DFT results

## hydroxylated (101) face of α-cristobalite SiO2 with 4.9 OH nm⁻² present as single silanols, band of the symmetric C-H stretch of CH3 bonded to N (6 modes per cell) at the reacting site after the step Mg-O-H* + Hf(NMe2)4 → Mg-O-Hf(NMe2)3* + HNMe2 (earlier: MgCp2 binds at O-H and loses Cp as CpH, then H2O replaces the grafted group's Cp with OH, releasing CpH), cell covering 1.6 square nanometres
r2SCAN+rVV10 results
remark: the product may have lower forms
d_avg of the bonds involved in the stretching mode: 1.100 Å
k∥ (Cartesian, interatomic, along the bond): 27.7 eV/Å²